Computed values

formula & symmetry & case & method & result \\
\hline
B$_4$C$_4$CaPb & I422, No. 97 & (100) slab, 5.4 Å film & DFT (PBE) & ionization potential 4.61 eV \\
ordered RuTa$_{0.5}$Nb$_{0.5}$O$_4$ & Immm, No. 71 & - & DFT (PBE) & formation energy -1.88 eV per atom \\
MgAgAs-type AuLuSn & - & - & vdW-DF-C09 & density of states within about 0.2 eV of the Fermi level 0.080 states/eV per atom \\
NiO (nickelous oxide) & R-3m, No. 166 & neutral F interstitial (F$_{i}$), 28-atom cell & DFT (PBEsol) & net spin moment of the cell 1.001 μB; largest spin moment on one atom 1.283 μB \\